DFT results

According to r2SCAN, a free-standing [110] NW (diameter 0.48 nm) of OsSi (osmium monosilicide) (space group Pm-3m) (modeled as a periodic Os<sub>3</sub>Si<sub>3</sub> cell of 6 atoms) (remark: not checked against measurements; partly reconstructed from the ideal cut) has an energy ΔE above the bulk crystalline phase (T = 0 K) of 1.771 eV per atom and an energy relative to bulk, normalised to the nominal surface area (T = 0 K) of 2.70 J m⁻².
At the r2SCAN level, a free-standing (010) slab, 1.21 nm thick, of PdSi (palladium monosilicide) (space group Pnma) (thickness of 7 atomic planes) (remark: not checked against measurements) shows an energy ΔE above the bulk crystalline phase (T = 0 K) of 0.219 eV per atom and an energy relative to bulk, normalised to the nominal surface area (T = 0 K) of 1.43 J m⁻².